Simulation summary

Crystal; Space group; Theory; Result
CrMo₂O₈Tl; #62; r2SCAN+U; "highest phonon frequency 999 cm-1; highest longitudinal phonon frequency at gamma 998 cm-1; mean phonon frequency 369 cm-1; Debye temperature of the mean phonon frequency 708 K; widest phonon gap 330 cm-1; zero point energy 68.6 meV/atom"
Al4SiO8; C2/m; DFT (r2SCAN); "nearest neighbours (Si–O) 1.72 Å; nearest neighbours (Al–O) 1.74 Å"